{"formula": "monoclinic Bi3AsTe6", "sg": "Pm, No. 6", "case": "ISPIN = 1", "xc": "r2SCAN meta-GGA", "density [g/cm³]": 6.98, "cohesive energy [eV/atom]": 2.51}
{"formula": "trigonal Pd2BiTe3", "sg": "P-3m1, No. 164", "xc": "r2SCAN+rVV10", "density [g/cm³]": 8.87, "energy above competing phases [meV/atom]": 22, "cohesive energy [eV/atom]": 3.49, "states at Fermi level [per eV per atom]": 0.51}
{"formula": "orthorhombic FeMnZr", "sg": "Cmcm, No. 63", "xc": "r2SCAN meta-GGA", "density [g/cm³]": 7.31, "energy above competing phases [meV/atom]": 63, "cohesive energy [eV/atom]": 4.65, "states at Fermi level [per eV per atom]": 0.95}
{"formula": "monoclinic tellurium pentoxide (Te2O5)", "sg": "P21, No. 4", "xc": "r2SCAN meta-GGA", "density [g/cm³]": 5.58, "energy above competing phases [meV/atom]": -7, "cohesive energy [eV/atom]": 3.68, "experiment": "density = 5.69 g/cm³"}
{"formula": "orthorhombic BiSr2RbO5", "sg": "Immm, No. 71", "xc": "r2SCAN meta-GGA", "density [g/cm³]": 5.88, "energy above competing phases [meV/atom]": -25, "cohesive energy [eV/atom]": 4.41}
{"formula": "trigonal Ni3Sr4O9", "sg": "P321, No. 150", "xc": "r2SCAN+U", "density [g/cm³]": 5.55, "energy above competing phases [meV/atom]": -5}
{"formula": "Ta4BeB3", "sg": "Pmm2", "xc": "r2SCAN meta-GGA", "density [g/cm³]": 13.71, "energy above competing phases [meV/atom]": -11, "cohesive energy [eV/atom]": 7.55, "states at Fermi level [per eV per atom]": 0.21}
{"formula": "cubic Mn7YO12", "sg": "Im-3, No. 204", "xc": "r2SCAN meta-GGA", "density [g/cm³]": 5.45, "energy above competing phases [meV/atom]": 45, "cohesive energy [eV/atom]": 5.34, "states at Fermi level [per eV per atom]": 0.16}
{"formula": "Y4Sb2O", "sg": "I4/mmm", "xc": "r2SCAN meta-GGA", "density [g/cm³]": 5.97, "energy above competing phases [meV/atom]": 122, "cohesive energy [eV/atom]": 5.12, "states at Fermi level [per eV per atom]": 0.41}
{"formula": "MoIn31P32", "sg": "P-43m", "xc": "r2SCAN+rVV10", "density [g/cm³]": 4.76, "energy above competing phases [meV/atom]": 44, "cohesive energy [eV/atom]": 3.47}
{"formula": "triclinic CuVP2O8", "sg": "P-1, No. 2", "xc": "r2SCAN+U+rVV10", "density [g/cm³]": 3.91, "energy above competing phases [meV/atom]": 8}
{"formula": "hexagonal AlTlSc4", "sg": "P-6m2, No. 187", "xc": "DFT (PBEsol)", "density [g/cm³]": 5.27, "energy above competing phases [meV/atom]": 6, "states at Fermi level [per eV per atom]": 1.38}
{"formula": "monoclinic Th3FeBr3", "sg": "P21/m, No. 11", "xc": "r2SCAN+rVV10", "density [g/cm³]": 7.92, "cohesive energy [eV/atom]": 5.10}
{"formula": "orthorhombic TiBa7N6", "sg": "Pbcn, No. 60", "xc": "r2SCAN+rVV10", "density [g/cm³]": 5.90, "energy above competing phases [meV/atom]": 18, "cohesive energy [eV/atom]": 4.47}
{"formula": "tetragonal CdPdZr4", "sg": "P4/mmm, No. 123", "xc": "r2SCAN meta-GGA", "density [g/cm³]": 7.59, "energy above competing phases [meV/atom]": 1, "cohesive energy [eV/atom]": 4.96, "states at Fermi level [per eV per atom]": 0.72}
{"formula": "orthorhombic U2Ge3Si3", "sg": "Pmmm, No. 47", "xc": "r2SCAN meta-GGA", "density [g/cm³]": 9.18, "energy above competing phases [meV/atom]": 38, "cohesive energy [eV/atom]": 4.85, "states at Fermi level [per eV per atom]": 0.60}
{"formula": "Mg4In", "sg": "P21/m", "xc": "r2SCAN meta-GGA", "density [g/cm³]": 3.15, "energy above competing phases [meV/atom]": 13, "cohesive energy [eV/atom]": 1.92, "states at Fermi level [per eV per atom]": 0.36}
{"formula": "trigonal Cu2Rh", "sg": "P-3m1, No. 164", "xc": "r2SCAN+rVV10", "density [g/cm³]": 10.37, "energy above competing phases [meV/atom]": 41, "cohesive energy [eV/atom]": 4.65, "states at Fermi level [per eV per atom]": 0.54}
{"formula": "orthorhombic VTiO4", "sg": "C2221, No. 20", "xc": "r2SCAN+U+rVV10", "density [g/cm³]": 4.04, "energy above competing phases [meV/atom]": 42}
{"formula": "1T-titanium(IV) telluride", "sg": "P-3m1, No. 164", "xc": "r2SCAN+rVV10", "density [g/cm³]": 6.11, "cohesive energy [eV/atom]": 4.11, "states at Fermi level [per eV per atom]": 0.42, "experiment": "density = 6.24 g/cm³, cohesive energy = 3.84 eV per atom (heats of formation)"}
{"formula": "monoclinic V5C2", "sg": "C2/c, No. 15", "xc": "r2SCAN meta-GGA", "density [g/cm³]": 6.25, "energy above competing phases [meV/atom]": 34, "cohesive energy [eV/atom]": 5.94, "states at Fermi level [per eV per atom]": 0.39}
{"formula": "orthorhombic Ga2Al4O10", "sg": "Pnnm, No. 58", "xc": "r2SCAN meta-GGA", "density [g/cm³]": 3.52, "energy above competing phases [meV/atom]": 111, "cohesive energy [eV/atom]": 5.64}
{"formula": "orthorhombic BCTSe (BaCu2SnSe4)", "sg": "Ama2, No. 40", "xc": "r2SCAN meta-GGA", "density [g/cm³]": 5.43, "energy above competing phases [meV/atom]": -2, "cohesive energy [eV/atom]": 3.77, "experiment": "density = 5.555 g/cm³ (orthorhombic, calculated from X-ray cell)"}
{"formula": "rhombohedral NbZrCCl", "sg": "R3m, No. 160", "xc": "r2SCAN meta-GGA", "density [g/cm³]": 5.99, "cohesive energy [eV/atom]": 6.19, "states at Fermi level [per eV per atom]": 0.28}